Crystal & Case & Method & Intrinsic atomic orbital charge on the central Si [e] & Intrinsic atomic orbital charge on the leaving Ge [e] & Si-F Wiberg bond order (new bond) \\
\hline
the second intermediate in the aqueous cleavage of the Si-Ge bond of Si(GeH3)(OH)2-GeH3 (a cluster model of SiGe) by HF2⁻ & 1 further explicit water, etchant at 1 mol/L, associative path; at this point: with the bond broken and a new group on the center & ωB97M-V/SMD//B3LYP-D4 & 1.60 & -0.35 & 0.59 \\